Simulation summary

The reaction O-H* + Hf(NEtMe)4 → O-Hf(NEtMe)3* + HNEtMe (Hf(NEtMe)4 = tetrakis(ethylmethylamido)hafnium) at a full inhibitor layer of acetic acid (bound by AcOH + OH* → C2H3O2* + H2O; 3.4 per nm²) on amorphous SiO2 with 4.1 OH/nm² (1.45 nm² surface unit cell, gas-phase pressure of 10 Pa) was studied in transition-state theory on HSE06-D3(BJ)//r2SCAN+rVV10 (remark: not checked against measurements; from a constrained structure, not a true saddle; one patch of a glass that a learned potential made; the slab has a lower form; with estimated vibrations), where its Arrhenius parameter Ea for the rate constant from the adsorbed state at 250 °C equals 0.67 eV, its base-10 logarithm of the unimolecular rate constant from the adsorbed state in s⁻¹ at 250 °C equals 6.6, its log10(k_rev/s⁻¹) at 250 °C equals 5.3 and its log10 of the reactive sticking probability at 250 °C equals -9.9.